Simulation summary

| Compound | Space group | Case | Functional | Result |
|---|---|---|---|---|
| ScIn3N4 | Pm-3m | - | GW (G0W0@PBEsol) | theoretical band gap 0.7 eV |
| CuPb<sub>2</sub>N<sub>2</sub> | No. 139 | lattice parameters set to Pb<sub>2</sub>ZnN<sub>2</sub> values | LDA | density of states within about 0.2 eV of the Fermi level 0.348 states/eV per atom |
| ordered Sc<sub>0.8</sub>In<sub>0.2</sub>N | No. 166 | -1.5% axial strain in the [11-20] direction | r2SCAN | hole mass (harmonic mean over directions) 0.407 m_e; energy relative to the unstrained cell 3.503 meV/atom; uniaxial stress, positive in tension -6.030 GPa |
| Sn<sub>2</sub>Cu<sub>3</sub>Ag<sub>3</sub> | No. 25 | +1% (001) biaxial strain | PBE | density of states within about 0.2 eV of the Fermi level 0.253 states/eV per atom |
| WTe2 | - | sheet, +0.8% uniaxial strain in its plane, at right angles to a shortest lattice vector | PET-OMat-S (machine-learned potential) | energy relative to the unstrained cell 0.692 meV/atom; uniaxial stress, positive in tension 0.690 N/m |
| ScPb2SbO6 | Imm2 | -2.4% biaxial strain in the (100) plane | PBE | volume 13 Å³ per atom |
| WHfN<sub>2</sub> | No. 187 | -1.2% (0001) biaxial strain | r2SCAN | density of states within about 0.2 eV of the Fermi level 0.180 states/eV per atom; mean Fermi velocity 3.027 10⁵ m/s; energy relative to the unstrained cell 6.684 meV/atom; mean in-plane stress, positive in tension -8.456 GPa |
| TiMn2 | P63/mmc | +2.4% biaxial strain in the (0001) plane | LDA (VWN) | magnetic moment 0.0 μB per atom |